DFT results

| crystal | system | functional | remark | result |
|---|---|---|---|---|
| amorphous InGaZnO4 (cooled at 3 K/ps) | In atom (bonded to 5 O; 3.92 Å from the defect) at an O vacancy holding one H (charge +1; as H on metal; the missing O was bonded to 2 In, 1 Ga and 1 Zn; nearest metals In at 2.1 Å, Zn at 2.2 Å, Ga at 2.2 Å, In at 2.8 Å and Ga at 3.3 Å) | r2SCAN | not checked against measurements; a learned potential made the glass; includes a lasting rearrangement of the glass; without the cell's charged background, about 0.2 eV higher per unit of positive charge; with the core hole its sign may differ | In 1s binding energy shift in the initial-state approximation, relative to the In mean in the pristine film 0.26 eV; In 1s binding energy shift in the initial-state approximation, relative to the same atom without the defect 0.10 eV |
| reaction CH3CH2CH3(a) → CH3CH2CH2(a) + H(a) on Al-terminated γ-TiAl(110) | - | harmonic transition-state theory on RPBE//rev-vdW-DF2 | a lower minimum than the products' lies just after the saddle | common logarithm of the rate constant of the back reaction in s⁻¹ per site, at 300 °C and unit coverages 1.3 |